Simulation summary

compound & symmetry & case & theory & remark & result \\
\hline
Sr2NCl & R-3m & on the lattice of Ca2NCl & DFT (LDA) & - & directional harmonic mean hole mass ⟨1/mh*⟩⁻¹ 1.816 m_0 \\
MnCuRbTe₂ & I-4m2, no. 119 & - & MS-PBEl & doubtful & directional harmonic mean hole mass ⟨1/mh*⟩⁻¹ 0.433 m_0 \\
AlGa₅P₂Sb₄ & C2, no. 5 & -0.8% biaxial strain parallel to (001) & DFT-PBEsol & - & directional harmonic mean hole mass ⟨1/mh*⟩⁻¹ 0.111 m_0; E_strained − E_unstrained 1.110 meV per atom; half-trace of the in-plane stress tensor (compression negative) -0.812 GPa \\
MgAg2ZrSe4 & I-4 & +2.4% biaxial strain in the (001) plane & AM05 & - & directional harmonic mean hole mass ⟨1/mh*⟩⁻¹ 1.057 m_0 \\
MgPdCs₂Br₆ & I4/mmm, no. 139 & - & DFT-PBEsol & - & directional harmonic mean hole mass ⟨1/mh*⟩⁻¹ 2.262 m_0; median photon energy hν for optical transitions 3.026 eV \\
MoW₃O₁₂ & I4mm, no. 107 & at 9 GPa & DFT-r2SCAN & doubtful & directional harmonic mean hole mass ⟨1/mh*⟩⁻¹ 1.581 m_0 \\
HgCd₃SeS₃ & P1, no. 1 & - & DFT-r2SCAN & - & directional harmonic mean hole mass ⟨1/mh*⟩⁻¹ 0.247 m_0; configurational energy (Amm2 ordering taken as zero) 2.169 meV per atom \\
BaBi2Al2O7 & R32 & - & TPSS & doubtful & directional harmonic mean hole mass ⟨1/mh*⟩⁻¹ 1.743 m_0 \\
C₂P₂O₆S₂ & C2/c, no. 15 & at 6 GPa & r2SCAN+D3(BJ) & - & directional harmonic mean hole mass ⟨1/mh*⟩⁻¹ 0.948 m_0 \\
BiScNa₂Se₂S₂ & P2/m, no. 10 & +0.5% biaxial strain parallel to (001) & DFT-PBEsol & - & directional harmonic mean hole mass ⟨1/mh*⟩⁻¹ 0.395 m_0; median photon energy hν for optical transitions 4.076 eV; E_strained − E_unstrained 0.307 meV per atom; half-trace of the in-plane stress tensor (compression negative) 0.515 GPa \\
C6HF5O & Cc & -1% uniaxial strain along [100] & rVV10 & doubtful & directional harmonic mean hole mass ⟨1/mh*⟩⁻¹ 6.297 m_0 \\
Bi₄Se₇S & Cm, no. 8 & uniaxially strained by -2.4% along [010] & r2SCAN+D3(BJ) & - & directional harmonic mean hole mass ⟨1/mh*⟩⁻¹ 0.262 m_0; E_strained − E_unstrained 3.185 meV per atom; σ_uniaxial (tensile > 0) -1.531 GPa \\
Mg7ZnO8 & R-3m & - & mBJ & - & directional harmonic mean hole mass ⟨1/mh*⟩⁻¹ 1.960 m_0 \\
Na₆AsPS₈ & Pm, no. 6 & uniaxially strained by -1% along [001] & DFT-r2SCAN & doubtful & directional harmonic mean hole mass ⟨1/mh*⟩⁻¹ 2.794 m_0 \\
LuLaMgO₄ & Aem2, no. 39 & at 6 GPa & AM05 & doubtful & directional harmonic mean hole mass ⟨1/mh*⟩⁻¹ 1.775 m_0 \\
Cu3AgCd2Si2Se8 & C2 & - & OFR2 & - & directional harmonic mean hole mass ⟨1/mh*⟩⁻¹ 0.243 m_0 \\